First-principles data

r2SCAN on r2SCAN+rVV10 geometries predicts that a surface Rh atom (bonded to 9 Rh, and to Ta of the adsorbate; 0.1 Å above the adsorbate-free surface's top heavy atom) beside the adsorbed product of the step TaCl5 → TaCl4* + Cl* on bare Rh(111) (coverage 1.01 per nm²) (remark: the product may have lower forms) has a Bader effective charge of rhodium in the ground state of -0.31 e and a QTAIM charge of Rh in the presence of the core hole, including the hole's charge of -0.39 e.
r2SCAN meta-GGA predicts that Rh migration by the interstitial mechanism in ZrB2 (P6/mmm) has a net Bader charge of the Rh atom in the transition state of -0.72 e, a μ(Rh) at the transition state of 0 Bohr magnetons, a relaxation volume ΔV_rel at the transition state of 24.7 Å^3, a d_min(Rh-B) at the TS of 2.06 Å and a d_min(Rh-Zr) at the TS of 2.11 Å.
r2SCAN meta-GGA predicts that vacancy-mediated Rh diffusion in dinickel silicide (Ni2Si) (Pnma) (on Ni's site, paired with a vacancy of Ni, axes b < a < c) has a net atomic charge of Rh from Bader analysis, lowest-energy state of -0.72 e, a m_Rh, lowest-energy state of 0 Bohr magnetons, a ground-state relaxation volume of 0.6 Å^3, a d_min(Rh-Si) in the lowest-energy configuration of 2.35 Å and a d_min(Rh-Ni) in the lowest-energy configuration of 2.62 Å.
r2SCAN meta-GGA predicts that an added Rh atom in a-HfAl2O5 (charge 0, mean over cells' lowest sites) (remark: a learned potential made the glass) has a Bader charge on the Rh atom of 0.05 e and a total magnetic moment of 1 Bohr magnetons.
r2SCAN meta-GGA predicts that an added Rh atom in a-La2Si2O7 (charge 0, mean over cells) (remark: a learned potential made the glass) has a Bader charge of Rh at the start of migration of 0.10 e, a N↑ − N↓ in the initial state of migration of 1 Bohr magnetons, a dNN(Rh) in the initial state of migration of 2.01 Å and a lattice strain energy of the amorphous network before the migration jump of 0.79 eV.
r2SCAN meta-GGA gives the Rh interstitial (Rh_i) in TaTiN2 (I41/amd) (an ordered alloy) a Bader charge on Rh of -0.18 e, a Rh site moment, m(Rh) of 0 Bohr magnetons, a relaxation volume ΔV_rel of 24.2 Å^3, a closest Rh-N contact of 1.98 Å and a closest Rh-Ti contact of 2.19 Å.
r2SCAN meta-GGA gives vacancy-mediated Rh diffusion in titanium disilicide (TiSi2) (Fddd) (starting from Rh on Si's site and a vacancy of Si, whose lowest pair has Rh moved to Ti's site, axes a < b < c) a net atomic charge of Rh from Bader analysis, lowest-energy state of -1.07 e, a m_Rh, lowest-energy state of 0 Bohr magnetons, a ground-state relaxation volume of -2.0 Å^3, a d_min(Rh-Si) in the lowest-energy configuration of 2.42 Å and a d_min(Rh-Ti) in the lowest-energy configuration of 2.64 Å.
r2SCAN meta-GGA gives Rh interstitial migration in tantalum diboride (TaB2) (P6/mmm) a net Bader charge of the Rh atom in the transition state of -0.75 e, a μ(Rh) at the transition state of 0 Bohr magnetons, a relaxation volume ΔV_rel at the transition state of 26.2 Å^3, a d_min(Rh-B) at the TS of 2.08 Å and a d_min(Rh-Ta) at the TS of 2.20 Å.
r2SCAN meta-GGA gives Rh on Os's site in OsAl (Pm-3m) a Bader charge on Rh of -1.75 e, a Rh site moment, m(Rh) of 0 Bohr magnetons, a relaxation volume ΔV_rel of -0.4 Å^3, a closest Rh-Al contact of 2.60 Å and a closest Rh-Os contact of 3.00 Å.
r2SCAN meta-GGA predicts that Rh interstitial migration in zirconium monocarbide (ZrC) (Fm-3m) has a net atomic charge of Rh from Bader analysis, lowest-energy state of -1.11 e, a m_Rh, lowest-energy state of 0 Bohr magnetons, a ground-state relaxation volume of 20.6 Å^3, a d_min(Rh-C) in the lowest-energy configuration of 2.10 Å and a d_min(Rh-Zr) in the lowest-energy configuration of 2.54 Å.
r2SCAN meta-GGA predicts that vacancy-mediated Rh diffusion in niobium trialuminide (NbAl3) (I4/mmm) (on Al's site, paired with a vacancy of Al) has a net Bader charge of the Rh atom in the transition state of -1.57 e, a μ(Rh) at the transition state of 0 Bohr magnetons, a relaxation volume ΔV_rel at the transition state of -3.5 Å^3, a d_min(Rh-Al) at the TS of 2.54 Å and a d_min(Rh-Nb) at the TS of 2.67 Å.
r2SCAN meta-GGA predicts that an added Rh atom in a-Hf2Si2O5N2 (charge 0, mean over cells) (remark: a learned potential made the glass) has a Bader charge of Rh at the transition state of migration of 0.13 e, a total magnetic moment at the transition state of migration of 1 Bohr magnetons, a first-neighbor distance of Rh at the saddle point for migration of 2.12 Å and a distortion energy of the amorphous matrix at the saddle point for migration of 1.57 eV.